- ordered InP0.8As0.2 [Imm2, orthorhombic], +3% uniaxial deformation along [010]: GFN1-xTB (tight binding) strain energy 4.847 meV/atom, uniaxial stress σ (positive in tension) 1.938 GPa
- AlInO3 [R32, rhombohedral], +0.75% uniaxial deformation along [0001]: r2SCAN strain energy 0.397 meV/atom, uniaxial stress σ (positive in tension) 1.950 GPa